Computed values

Within DFT-r2SCAN, rhodium ditelluride (space group Pnma) is found to have a net magnetization of 0.00 μB/atom.

Co17Al15 (space group Fm-3m) was studied in DFT-r2SCAN, where its net magnetization equals 0.00 μB/atom.

NaCl-type thulium monosulphide was studied in r²SCAN+rVV10 (remark: 4f moments left out), where its net magnetization equals 0.00 μB/atom.

La2MgTiO6 (space group P21/c) was studied in DFT-r2SCAN, where its net magnetization equals 0.00 μB/atom.

Sr2RuPbC24H24Cl8 (space group P-1) was studied in r²SCAN+rVV10, where its net magnetization equals 0.00 μB/atom.

Mg₂As₂Te₂S₃ (space group P3̄m1) was studied in HSE06+D3, where its net magnetization equals 0.00 μB/atom.

α-dirhodium trioxide was studied in HSEsol, where its net magnetization equals 0.00 μB/atom.

Within optB86b-vdW, thallium hydroxide (space group R3m) is found to have a net magnetization of 0.00 μB/atom.

BiGaTe₂ (space group R3̄m) was studied in HSE06+D3, where its net magnetization equals 0.00 μB/atom.

Within DFT-PBEsol, Nb3C2Se (space group P63/mmc) is found to have a net magnetization of 0.00 μB/atom.

Within optB86b-vdW, Ta₂BS₂ (space group P3̄m1) is found to have a net magnetization of 0.00 μB/atom.

layered LiTiO2 (space group R-3m) was studied in DFT-r2SCAN (remark: the magnetic order is undecided), where its net magnetization equals 0.00 μB/atom.

CaFeSn(PO₄)₃ (space group R3c) was studied in r²SCAN+U, where its net magnetization equals 0.00 μB/atom.

Within DFT-r2SCAN, Ra6Hf5TiO18 (space group C2/m) is found to have a net magnetization of 0.00 μB/atom.

Within DFT-r2SCAN, Pd₁₉Pt₂Au₆O₃₀ (space group C2/m) is found to have a net magnetization of 0.00 μB/atom.

Within DFT-r2SCAN, CsCl-type CaPd is found to have a net magnetization of 0.00 μB/atom.

Within DFT-r2SCAN, Ni3Be5 (space group Im-3m) is found to have a net magnetization of 0.00 μB/atom.

ZnAl₂GeSb₄ (space group I4̄2m) was studied in r²SCAN+rVV10, where its net magnetization equals 0.00 μB/atom.

La₅Mg₃N₇ (space group P6₃/mmc) was studied in DFT-r2SCAN, where its net magnetization equals 0.00 μB/atom.

KCu₄Sb₂ (space group R3̄m) was studied in r²SCAN+rVV10, where its net magnetization equals 0.00 μB/atom.

Within DFT-HSE06, KNaCaSiS4 (space group P21) is found to have a net magnetization of 0.00 μB/atom.

Fe₃Cr₃W₈N₁₆ (space group R3̄m) was studied in DFT-r2SCAN, where its net magnetization equals 0.33 μB/atom.

Ti₂NbO₆ (space group I4₁/amd) was studied in DFT-r2SCAN, where its net magnetization equals 0.00 μB/atom.

Within DFT-r2SCAN, KWMo₂Te₃ (space group P2₁/m) is found to have a net magnetization of 0.00 μB/atom.

Within r²SCAN+rVV10, SiTe₄ (space group P4̄) is found to have a net magnetization of 0.00 μB/atom.

In₂SnTe (space group I4̄2d) was studied in r²SCAN+rVV10, where its net magnetization equals 0.00 μB/atom.

Y₄TaN₅ (space group C2/m) was studied in DFT-r2SCAN, where its net magnetization equals 0.00 μB/atom.

Within DFT-r2SCAN, Ca₂InO(OH)₃ (space group R3m) is found to have a net magnetization of 0.00 μB/atom.

V₂MoO₆ (space group P4₂/mnm) was studied in DFT-r2SCAN, where its net magnetization equals 0.44 μB/atom.

Within r²SCAN+rVV10, AgBiSe2 (space group Fd-3m) is found to have a net magnetization of 0.00 μB/atom.

In₃Se₄ (space group Fd3̄m) was studied in DFT-r2SCAN, where its net magnetization equals 0.00 μB/atom.

Cu₃₇Ga₉Si₆ (space group R3m) was studied in DFT-PBEsol, where its net magnetization equals 0.00 μB/atom.